First-principles data

Within r2SCAN, MoPF6 (space group R-3, rhombohedral) is found to have a largest spin moment on one atom of 2.589 μB and a median energy of the optical transitions of 7.913 eV.
Within rev-vdW-DF2, TaV2S3Se3 (space group Cm, monoclinic) is found to have a mean distance from the V site to its 6 nearest neighbours of 2.453 Å.
Co4Fe3Ni (space group P-4m2, tetragonal) was studied in HSE06, where its calculated band gap equals 0.00 eV.
Within r2SCAN+rVV10, WO3 (space group P2_1/c, monoclinic) is found to have an electron effective mass of 0.67 m_e.